Computed values

crystal, functional, remark, Th–V pair migration energy along [1-10] (Ir sites) [eV], Th–V pair migration energy along [11-1] (Ir sites) [eV]
grain boundary diffusion of Th along the Σ3(112)[1-10] symmetric tilt boundary of fcc Ir, RPBE, the same calculation in r2SCAN missed its lab check, 2.47, 3.29